{"formula": "wurtzite aluminum nitride", "case": "Os_Al defect, charge +3, spin 1, about C3v symmetry, nucleus: N with 1 Os at 1.90 Å and 3 Al at 2.01 Å, 1.9 Å from the atom with the most spin", "xc": "DD-PBE0 on HSE06 geometries", "a_iso(¹⁴N) [MHz]": 0.57, "dipolar hyperfine coupling T of ¹⁴N (A∥ = A_iso + 2T) [MHz]": -2.79, "¹⁴N nuclear quadrupole coupling constant [MHz]": 2.09, "local spin population from Voronoi analysis [electrons]": 0.173}